Calculated properties

compound; space group; case; theory; ΔE_f [eV]
Sr3Ni4Sb4; I-42m; neutral Ni-on-Sb antisite, 33-atom cell, from the pure elements; DFT-PBEsol; 2.00